DFT results

Task: estimate the r2SCAN result for the Ag_Cu defect (13-fold site) in TaCu3 in No. 123 (substituted fraction x = 1/24).
Answer: lattice parameter a 2.838 Å, cell parameter along the c axis 6.608 Å, doped-site bond distance d_avg, averaged over the 13 nearest neighbours 2.741 Å and atomic volume change ΔΩ/Ω0 1.414 %

Task: estimate the r2SCAN result for ScCoCuSn in No. 216.
Answer: lattice parameter a 6.252 Å

Task: estimate the r2SCAN result for the Ru_Ni defect in L12 trinickel silicide (substituted fraction x = 1/24).
Answer: lattice parameter a 3.481 Å, doped-site bond distance d_avg, averaged over the 12 nearest neighbours 2.501 Å and atomic volume change ΔΩ/Ω0 1.461 %

Task: estimate the r2SCAN result for Al4NP3 in No. 8.
Answer: lattice parameter a 12.20 Å, b-axis length 3.673 Å and cell parameter along the c axis 6.367 Å